Calculated properties

At the hybrid DFT (HSE06) level, GaInTi6 (P-6m2) (in the unit cell of Ti6InBi) shows a computed band gap of 0.00 eV.
At the SOGGA level, ZnCuTi (P4mm) (in the unit cell of TiRhZn) shows a density of states within about 0.2 eV of the Fermi level of 0.844 states/eV per atom, a spin polarisation near the Fermi level of 3.42 % and a largest spin moment on one atom of 0.448 μB.
At the hybrid DFT (HSE06) level, AlCd2AgTe4 (I-42m) (-1.5% isotropic strain within the (001) plane) shows a lowest optical phonon at the zone centre (negative if imaginary) of 35.22 cm⁻¹.
According to PBEsol+D3(BJ), Rb2Li2ZnCdSe4 (C222) has a computed smallest direct gap of 1.809 eV.
According to DFT-PBEsol, ReFePd (P3m1) (remark: not the ground state; doubtful) has a lowest optical phonon at the zone centre (negative if imaginary) of 83.74 cm⁻¹.
At the SevenNet-l3i5+D3(BJ) (machine-learned potential) level, In2ScYN4 (P4mm) (-2% isotropic strain within the (001) plane) shows an energy relative to the unstrained cell of 11.00 meV/atom and a mean in-plane stress, positive in tension of -7.101 GPa.
According to DFT (r2SCAN), HgCd3Se3Te (P3m1) has a lowest optical phonon at the zone centre (negative if imaginary) of 19.59 cm⁻¹, a mean lattice thermal conductivity at 300 K of 1.346 W/(m K), a lattice thermal conductivity across the c axis at 300 K of 1.509 W/(m K) and a mean lattice thermal conductivity at 300 K with a single isotope of each element of 1.356 W/(m K).
At the DFT-PBEsol level, In5N3Sb2 (R-3m) (in the unit cell of In5N3As2) (remark: without LO-TO splitting) shows a top optical phonon of 434 cm-1.
According to PET-OMAD-S (machine-learned potential), ScYO4 (Cm) has a lowest optical phonon at the zone centre (negative if imaginary) of 163.7 cm⁻¹.
According to DFT-PBEsol, α-GeTe (R3m) (-1% uniaxial strain along [1-100]) has an energy relative to the unstrained cell of 0.642 meV/atom and a uniaxial stress, positive in tension of -0.784 GPa.
According to DFT-PBEsol, HgAgPTe4 (Pc) has an energy of formation of 0.02 eV/atom.
At the PET-OMat-S (machine-learned potential) level, MgLi2Br3Cl (Amm2) shows an energy of formation of -1.73 eV/atom.